{"compound": "alpha-germanium", "system": "Li at an interstitial site, in the most stable geometry along its diffusion pathway", "method": "r2SCAN", "remark": "this method missed its lab check", "relaxation volume at charge +1, Fermi level at the top of the valence band [Å^3]": 9.1, "V_rel (q = +1, EF = CBM) [Å^3]": 16.5}
{"compound": "α-Al2O3", "space_group": "R-3c", "system": "P on Al's site, in its lowest form at each charge", "method": "DD-r²SCAN", "remark": "not checked against measurements", "relaxation volume at charge -1, Fermi level at the top of the valence band [Å^3]": 10.4, "V_rel (q = -1, EF = CBM) [Å^3]": 2.3}
{"compound": "BN", "space_group": "F-43m", "system": "Fe on B's site, in its lowest form at each charge", "method": "HSE06", "remark": "not checked against measurements", "relaxation volume at charge +1, Fermi level at the top of the valence band [Å^3]": 7.5, "V_rel (q = +1, EF = CBM) [Å^3]": 8.0, "biaxial strain coefficient of the formation energy ((001) plane, tensile strain positive) in charge state +1, Fermi energy at the valence-band maximum [meV/%]": -295, "rate of change of formation energy with axial tensile strain, stress applied along [110] only, charge +1, electron chemical potential at the valence band maximum [meV/%]": -149}
{"compound": "rutile GeO2", "space_group": "P42/mnm", "system": "Ag on Ge's site, in its lowest form at each charge", "method": "HSE06", "remark": "not checked against measurements", "relaxation volume at charge -1, Fermi level at the top of the valence band [Å^3]": 9.8, "V_rel (q = -1, EF = CBM) [Å^3]": 1.3}
{"compound": "monoclinic hafnium dioxide", "space_group": "P2₁/c", "system": "N at an interstitial site complexed with a Ti substitutional on Hf, most stable geometry for each charge state", "method": "DD-r²SCAN", "remark": "not checked against measurements", "relaxation volume at charge +1, Fermi level at the top of the valence band [Å^3]": -4.0, "V_rel (q = +1, EF = CBM) [Å^3]": -2.7, "biaxial strain coefficient of the formation energy ((001) plane, tensile strain positive) in charge state +1, Fermi energy at the valence-band maximum [meV/%]": 20, "rate of change of formation energy with axial tensile strain, stress applied along [100] only, charge +1, electron chemical potential at the valence band maximum [meV/%]": 55}
{"compound": "metallic rhodium", "space_group": "Fm3̄m", "system": "substitutional Ta", "method": "r2SCAN", "point-defect relaxation volume from a 216-site supercell calculation [Å^3]": 3.7, "minimum interatomic distance between the defect atom and Rh [Å]": 2.69, "Bader net charge of the tantalum atom forming the defect [e]": 1.63}
{"compound": "cubic diamond (carbon)", "system": "H at an interstitial site, in the most stable geometry along its diffusion pathway", "method": "r2SCAN", "remark": "this method missed its lab check", "relaxation volume at charge -1, Fermi level at the top of the valence band [Å^3]": 5.5, "V_rel (q = -1, EF = CBM) [Å^3]": 4.6}
{"compound": "titanium monosilicide", "space_group": "Pnma", "system": "off-center F_Ti", "method": "r2SCAN", "remark": "another form has nearly the same energy", "point-defect relaxation volume from a 192-site supercell calculation [Å^3]": 3.8, "minimum interatomic distance between the defect atom and Si [Å]": 1.76, "distance of the F defect atom from the centre of its site [Å]": 1.30, "Bader net charge of the fluorine atom forming the defect [e]": -0.95}
{"compound": "periclase (magnesium monoxide)", "system": "C substitutional on O, most stable geometry for each charge state", "method": "DD-r²SCAN", "remark": "not checked against measurements", "relaxation volume ΔV_rel of the 0 charge state [Å^3]": 6.8}
{"compound": "zinc-blende ZnS", "space_group": "F-43m", "system": "vacancy of S next to interstitial H, in its lowest form at each charge", "method": "r2SCAN", "remark": "not checked against measurements", "relaxation volume at charge +1, Fermi level at the top of the valence band [Å^3]": 2.0, "V_rel (q = +1, EF = CBM) [Å^3]": 11.3, "lowest (most negative or least positive) strain derivative of the formation energy among defect orientations, (001) biaxial tension, charge state +1, Fermi level at the valence band maximum [meV/%]": -25, "biaxial strain coefficient of the defect formation energy ((001) plane, tensile positive), highest value over all orientations, charge state +1, Fermi energy at the valence-band edge [meV/%]": 27, "strain sensitivity of the defect formation energy under [110] uniaxial tensile stress, signed minimum over orientations (q = +1, Fermi level at VBM) [meV/%]": -18, "strain coefficient of the formation energy (tension positive) for uniaxial loading along [110] with free lateral relaxation, most positive over orientations, charge +1, Fermi level at EV [meV/%]": 45}
{"compound": "wurtzite aluminium nitride", "system": "Sc substitutional on Al, most stable geometry for each charge state", "method": "r2SCAN", "remark": "not checked against measurements", "relaxation volume ΔV_rel of the 0 charge state [Å^3]": 7.0, "strain derivative of the formation energy in charge state 0 under tensile biaxial strain in the (001) plane [meV/%]": -180, "dE_f/dε (uniaxial stress ∥ [100], tensile ε > 0, q = 0) [meV/%]": -64}
{"compound": "B2 ruthenium monoaluminide", "system": "Ga substitutional on Al", "method": "r2SCAN", "remark": "not checked against measurements", "trace of the relaxation volume tensor [Å^3]": 0.3, "rate of change of formation energy with (001) in-plane biaxial tensile strain [meV/%]": -5, "strain derivative of the defect formation energy under uniaxial tension along [100] [meV/%]": -2}
{"compound": "rhodium monosilicide", "space_group": "Pnma", "system": "Cu substitutional on Si", "method": "r2SCAN", "point-defect relaxation volume from a 192-site supercell calculation [Å^3]": 0.2, "minimum interatomic distance between the defect atom and Si [Å]": 2.50, "distance of the Cu defect atom from the centre of its site [Å]": 0.08, "Bader net charge of the copper atom forming the defect [e]": 0.08}
{"compound": "MoSi2", "space_group": "I4/mmm", "system": "off-center N on Si's site", "method": "r2SCAN", "point-defect relaxation volume from a 225-site supercell calculation [Å^3]": -1.0, "minimum interatomic distance between the defect atom and Si [Å]": 1.75, "distance of the N defect atom from the centre of its site [Å]": 1.03, "Bader net charge of the nitrogen atom forming the defect [e]": -1.79}
{"compound": "Si", "space_group": "P63/mmc", "system": "Zr on Si's site at the I3 (T2) stacking fault on (0001), charge 0", "method": "r²SCAN (VASP)", "relaxation volume far from the fault [Å^3]": 5.4}
{"compound": "β-trisilicon tetranitride", "system": "Pb substitutional on Si, most stable geometry for each charge state", "method": "HSE06", "remark": "not checked against measurements", "relaxation volume ΔV_rel of the 0 charge state [Å^3]": 14.5, "strain derivative of the formation energy in charge state 0 under tensile biaxial strain in the (001) plane [meV/%]": -347, "rate of change of the formation energy with uniaxial-stress tensile strain along [100], q = 0, lowest value over orientations [meV/%]": -122, "maximum ∂E_form/∂ε over orientations, uniaxial tension along [100] with lateral relaxation, charge state 0 [meV/%]": -72}
{"compound": "zincblende gallium monophosphide", "space_group": "F4̄3m", "system": "W substitutional on Ga, most stable geometry for each charge state", "method": "DD-r²SCAN", "remark": "not checked against measurements", "relaxation volume at charge +1, Fermi level at the top of the valence band [Å^3]": 4.8, "V_rel (q = +1, EF = CBM) [Å^3]": 1.9, "biaxial strain coefficient of the formation energy ((001) plane, tensile strain positive) in charge state +1, Fermi energy at the valence-band maximum [meV/%]": -31, "rate of change of formation energy with axial tensile strain, stress applied along [110] only, charge +1, electron chemical potential at the valence band maximum [meV/%]": -15}
{"compound": "anatase TiO2", "space_group": "I41/amd", "system": "Al on Ti's site next to interstitial H, in its lowest form at each charge", "method": "HSE06", "remark": "not checked against measurements", "relaxation volume ΔV_rel of the 0 charge state [Å^3]": -1.5, "strain derivative of the formation energy in charge state 0 under tensile biaxial strain in the (001) plane [meV/%]": -9, "rate of change of the formation energy with uniaxial-stress tensile strain along [100], q = 0, lowest value over orientations [meV/%]": -11, "maximum ∂E_form/∂ε over orientations, uniaxial tension along [100] with lateral relaxation, charge state 0 [meV/%]": 3}
{"compound": "ordered Hf₀.₅Zr₀.₅O₂", "space_group": "Pc", "system": "O vacancy defect complexed with a F substitutional on O, ordered alloy, lowest-energy configuration for each charge state", "method": "HSE06", "remark": "not checked against measurements", "relaxation volume at charge +1, Fermi level at the top of the valence band [Å^3]": -1.2, "V_rel (q = +1, EF = CBM) [Å^3]": 0.6, "biaxial strain coefficient of the formation energy ((001) plane, tensile strain positive) in charge state +1, Fermi energy at the valence-band maximum [meV/%]": -6, "rate of change of formation energy with axial tensile strain, stress applied along [100] only, charge +1, electron chemical potential at the valence band maximum [meV/%]": -18}
{"compound": "rutile tin(IV) oxide", "system": "Cu substitutional on Sn, most stable geometry for each charge state", "method": "DD-r²SCAN", "remark": "not checked against measurements", "relaxation volume at charge -1, Fermi level at the top of the valence band [Å^3]": -4.7, "V_rel (q = -1, EF = CBM) [Å^3]": -13.3}
{"compound": "CuAu-I ordered InGaAs2", "space_group": "P-4m2", "system": "interstitial H, an ordered alloy, in the lowest form on its migration path", "method": "r2SCAN", "remark": "a rival form or path lies close; not checked against measurements", "relaxation volume at charge +1, Fermi level at the top of the valence band [Å^3]": 14.8, "V_rel (q = +1, EF = CBM) [Å^3]": 30.2}
{"compound": "TiSi2", "space_group": "Cmcm", "system": "Co on Si's site, the 4c Si site whose nearest neighbor is Si at 2.38 Å", "method": "r2SCAN", "point-defect relaxation volume from a 216-site supercell calculation [Å^3]": 0.1, "minimum interatomic distance between the defect atom and Si [Å]": 2.37, "distance of the Co defect atom from the centre of its site [Å]": 0.35, "Bader net charge of the cobalt atom forming the defect [e]": -0.39, "m_loc(Co defect), sign relative to the total moment of the cell [μB]": 1.61}
{"compound": "β-gallia", "space_group": "C2/m", "system": "P substitutional on O, most stable geometry for each charge state", "method": "r2SCAN", "remark": "not checked against measurements", "relaxation volume at charge -1, Fermi level at the top of the valence band [Å^3]": 15.3, "V_rel (q = -1, EF = CBM) [Å^3]": 8.1, "biaxial strain coefficient of the formation energy ((001) plane, tensile strain positive) in charge state -1, Fermi energy at the valence-band maximum [meV/%]": -122, "rate of change of formation energy with axial tensile strain, stress applied along [100] only, charge -1, electron chemical potential at the valence band maximum [meV/%]": 2}
{"compound": "elemental ruthenium", "space_group": "P6₃/mmc", "system": "substitutional Sn", "method": "r2SCAN", "point-defect relaxation volume from a 216-site supercell calculation [Å^3]": 6.3, "minimum interatomic distance between the defect atom and Ru [Å]": 2.72, "Bader net charge of the tin atom forming the defect [e]": 0.63}
{"compound": "hexagonal lanthanum(III) oxide", "system": "Hf substitutional on La, most stable geometry for each charge state", "method": "DD-r²SCAN", "remark": "not checked against measurements", "relaxation volume at charge +1, Fermi level at the top of the valence band [Å^3]": -2.0, "V_rel (q = +1, EF = CBM) [Å^3]": -1.5, "biaxial strain coefficient of the formation energy ((001) plane, tensile strain positive) in charge state +1, Fermi energy at the valence-band maximum [meV/%]": 176, "strain sensitivity of the defect formation energy under [100] uniaxial tensile stress, signed minimum over orientations (q = +1, Fermi level at VBM) [meV/%]": 34, "strain coefficient of the formation energy (tension positive) for uniaxial loading along [100] with free lateral relaxation, most positive over orientations, charge +1, Fermi level at EV [meV/%]": 34}
{"compound": "4H-SiC", "space_group": "P63mc", "system": "Mn on Si's site, in its lowest form at each charge", "method": "DD-r²SCAN", "remark": "not checked against measurements", "relaxation volume at charge -1, Fermi level at the top of the valence band [Å^3]": 5.3, "V_rel (q = -1, EF = CBM) [Å^3]": 4.9, "biaxial strain coefficient of the formation energy ((001) plane, tensile strain positive) in charge state -1, Fermi energy at the valence-band maximum [meV/%]": -184, "rate of change of formation energy with axial tensile strain, stress applied along [100] only, charge -1, electron chemical potential at the valence band maximum [meV/%]": -73}
{"compound": "gold", "space_group": "Fm3̄m", "system": "As_Au at the (111) CTB", "method": "r²SCAN (VASP)", "relaxation volume far from the fault [Å^3]": 1.9}
{"compound": "Mo₃Al intermetallic", "space_group": "Pm3̄n", "system": "off-center C_Mo", "method": "r2SCAN", "point-defect relaxation volume from a 216-site supercell calculation [Å^3]": -3.7, "minimum interatomic distance between the defect atom and Mo [Å]": 2.06, "distance of the C defect atom from the centre of its site [Å]": 1.11, "Bader net charge of the carbon atom forming the defect [e]": -1.65}
{"compound": "wurtzite gallium mononitride", "system": "As substitutional on N, most stable geometry for each charge state", "method": "DD-r²SCAN", "remark": "not checked against measurements", "relaxation volume at charge +1, Fermi level at the top of the valence band [Å^3]": 16.9, "V_rel (q = +1, EF = CBM) [Å^3]": 22.9, "biaxial strain coefficient of the formation energy ((001) plane, tensile strain positive) in charge state +1, Fermi energy at the valence-band maximum [meV/%]": -312, "strain sensitivity of the defect formation energy under [100] uniaxial tensile stress, signed minimum over orientations (q = +1, Fermi level at VBM) [meV/%]": -129, "strain coefficient of the formation energy (tension positive) for uniaxial loading along [100] with free lateral relaxation, most positive over orientations, charge +1, Fermi level at EV [meV/%]": -56}
{"compound": "monoclinic ZrO2", "space_group": "P21/c", "system": "N on O's site next to a vacancy of O, in its lowest form at each charge", "method": "DD-r²SCAN", "remark": "not checked against measurements", "relaxation volume at charge +1, Fermi level at the top of the valence band [Å^3]": 1.0, "V_rel (q = +1, EF = CBM) [Å^3]": 1.3, "biaxial strain coefficient of the formation energy ((001) plane, tensile strain positive) in charge state +1, Fermi energy at the valence-band maximum [meV/%]": 26, "rate of change of formation energy with axial tensile strain, stress applied along [100] only, charge +1, electron chemical potential at the valence band maximum [meV/%]": 11}
{"compound": "indium gallium zinc oxide", "space_group": "P2/m", "system": "Zn vacancy defect complexed with a W substitutional on In, ordered cations, ground-state configuration in each charge state", "method": "r2SCAN", "remark": "not checked against measurements", "relaxation volume ΔV_rel of the 0 charge state [Å^3]": -4.2}
{"compound": "ZrAl intermetallic", "space_group": "Cmcm", "system": "Al antisite on the Zr site", "method": "r2SCAN", "point-defect relaxation volume from a 192-site supercell calculation [Å^3]": -6.5, "minimum interatomic distance between the defect atom and Al [Å]": 2.68, "distance of the Al defect atom from the centre of its site [Å]": 0.36}